Calculated properties

diffusion Monte Carlo on cohesion (with LDA's fixed nodes, against r²SCAN) predicts that potassium strontium beryllium fluoride (K₂SrBe₂F₈) in R3̄m has a change in cohesive energy on going from DFT to diffusion QMC of -0.01 eV per atom. diffusion Monte Carlo on cohesion (with LDA's fixed nodes, against r²SCAN+rVV10) gives tetragonal Na₃PS₄ in P4̄2₁c a change in cohesive energy on going from DFT to diffusion QMC of -0.11 eV per atom. diffusion Monte Carlo on cohesion (with LDA's fixed nodes, against r²SCAN+rVV10) gives ordered Rb₀.₅Na₀.₅OH in I4/mcm a change in cohesive energy on going from DFT to diffusion QMC of -0.03 eV per atom. diffusion Monte Carlo on cohesion (with LDA's fixed nodes, against r²SCAN) predicts that BaSr₂AlO₄F in I4/mcm has a change in cohesive energy on going from DFT to diffusion QMC of -0.11 eV per atom. diffusion Monte Carlo on cohesion (with LDA's fixed nodes, against r²SCAN+rVV10) gives ordered Sb₂Te₁.₅Se₁.₅ in Cm a change in cohesive energy on going from DFT to diffusion QMC of -0.10 eV per atom. diffusion Monte Carlo on cohesion (with LDA's fixed nodes, against r²SCAN) gives Mg5SeS4 in C2/m a change in cohesive energy on going from DFT to diffusion QMC of -0.05 eV per atom. diffusion Monte Carlo on cohesion (with LDA's fixed nodes, against r²SCAN) gives Ba₄P₂O in I4/mmm a change in cohesive energy on going from DFT to diffusion QMC of -0.14 eV per atom. diffusion Monte Carlo on cohesion (with LDA's fixed nodes, against r²SCAN) predicts that B5H9 in I4mm has a change in cohesive energy on going from DFT to diffusion QMC of -0.04 eV per atom.